Computed values

Task: estimate the r2SCAN result for YPd5Ga7 in Imm2.
Answer: interband ε2 (0.5 eV) 97, interband ε2 (0.75 eV) 78, interband ε2 (1 eV) 47, interband ε2 (1.25 eV) 31, interband ε2 (1.5 eV) 24 and interband ε2 (2 eV) 17

Task: estimate the r2SCAN result for NpCeSr2N4 in P2/m.
Answer: electrons per atom (filled shells, Np 5f) 3.8, band centre from the valence band top (filled shells, Np 5f) -1.00 eV, electrons per atom (filled shells, N 2p) 4.2 and band centre from the valence band top (filled shells, N 2p) -2.45 eV

Q: What does r2SCAN+rVV10 give for C10H16N2S4 in P-1?
A: The electron density of states mass is 8.1 m_e, the effective density of conduction states at 300 K is 5.8e+20 per cm³, the distance to the next conduction band is 0.03 eV, the hole mass is 28 m_e, the hole density of states mass is 9.9 m_e and the effective density of valence states at 300 K is 7.8e+20 per cm³.

Task: estimate the r2SCAN+rVV10 result for NaInSnSe4 in I-4.
Answer: mean Bader charge (Na) 0.86 e, mean Bader charge (In) 1.15 e, mean Bader charge (Sn) 1.27 e and mean Bader charge (Se) -0.82 e

Task: estimate the r2SCAN result for InRuLa2 in Amm2.
Answer: calculated band gap 0.0 eV

Task: estimate the r2SCAN result for SrTiB2O6 in R-3.
Answer: hole mass (in the ab plane) 1.9 m_e and hole mass (along c) 4.7 m_e

Q: What does r2SCAN+rVV10 give for TlNaBr3 in C2/c?
A: The calculated least direct gap is 1.61 eV and the calculated band gap with spin-orbit coupling is 1.52 eV.

Task: estimate the r2SCAN+rVV10 result for C24H36N2O6 in P-1.
Answer: electron density of states mass 5.3 m_e, effective density of conduction states at 300 K 3.1e+20 per cm³, distance to the next conduction band 0.00 eV, hole mass 7.1 m_e, hole density of states mass 9.6 m_e and effective density of valence states at 300 K 7.5e+20 per cm³

Task: estimate the r2SCAN result for Mg4PdAg3 in P4/mmm (remark: metallic, and in good metals electrons carry most of the heat).
Answer: bulk over shear modulus 2.45, longitudinal sound speed 4.35 km/s, transverse sound speed 2.23 km/s, mean sound speed 2.50 km/s, Debye temperature 287 K and minimum lattice thermal conductivity 0.73 W/(m K)

Q: What does r2SCAN give for CuCoTi6 in I4/mmm?
A: The shear modulus is 59.1 GPa, the Young's modulus is 154 GPa, the Poisson ratio is 0.30, the density is 5.50 g/cm³, the hydrostatic bulk modulus is 127 GPa and the universal anisotropy index is 1.0.

Task: estimate the r2SCAN result for PdRhTi4 in Cmmm.
Answer: colour CIELAB (L*) 83, colour CIELAB (a*) -1, colour CIELAB (b*) 5 and colour CIELAB (C*) 5

Task: estimate the r2SCAN shifted to the HSE06 gap result for Pb2Zn2K3Rb in Pm.
Answer: refractive index at long wavelengths 3.41, electronic permittivity 11.6, refractive index at 589 nm 4.31, birefringence at long wavelengths 0.783, birefringence at 589 nm 2.355 and onset of direct absorption at 1 per μm 0.82 eV